DFT results

Crystal	Symmetry	Case	Theory	E_form [eV]
Hf4C3N	Pm-3m	neutral nitrogen vacancy, 32-atom cell, from the pure elements	PBEsol	4.15